First-principles data

- CuPtAsO6 (space group C2/c): r²SCAN+U net magnetization 0.2 Bohr magnetons per atom
- monoclinic Na1 O4 Pu1 Rb2 (space group P2/m): r²SCAN+U net magnetization 0.0 Bohr magnetons per atom
- tetragonal Au1 Co2 Sc5 (space group I4/mcm): r²SCAN net magnetization 0.0 Bohr magnetons per atom
- Ti6Mn5Ir (space group Immm): r²SCAN net magnetization 0.3 Bohr magnetons per atom
- SrCuPu2N4 (space group Cmcm): r²SCAN net magnetization 0.9 Bohr magnetons per atom
- tetragonal Ba2 Cu3 Lu1 O6 (space group P4/mmm): r²SCAN net magnetization 0.0 Bohr magnetons per atom
- monoclinic Co3 Li5 O8 (space group C2/m): r²SCAN+U net magnetization 0.0 Bohr magnetons per atom
- monoclinic Ca2 Co1 O6 Ti1 (space group P21/c): r²SCAN+U net magnetization 0.0 Bohr magnetons per atom
- triclinic Ag1 F8 H2 Sn1 (space group P-1): r²SCAN+rVV10 net magnetization 0.0 Bohr magnetons per atom
- hexagonal In3 Pd1 Pt1 Ti3 (space group P-6): r²SCAN net magnetization 0.1 Bohr magnetons per atom
- orthorhombic Co3 Se8 Ta2 (space group Pbam): r²SCAN net magnetization 0.2 Bohr magnetons per atom
- tetragonal Co1 Fe1 Ni6 (space group P4/mmm): r²SCAN net magnetization 1.2 Bohr magnetons per atom
- triclinic Fe3 Li4 O16 Sn2 V3 (space group P1): r²SCAN+U net magnetization 0.0 Bohr magnetons per atom
- cubic Ag1 Mn7 O12 (space group Im-3): r²SCAN+U net magnetization 1.3 Bohr magnetons per atom
- tetragonal Ge2 Ta1 Ti1 V2 (space group P4mm): r²SCAN net magnetization 0.0 Bohr magnetons per atom
- triclinic Se5 Ti3 (space group P-1): r²SCAN net magnetization 0.1 Bohr magnetons per atom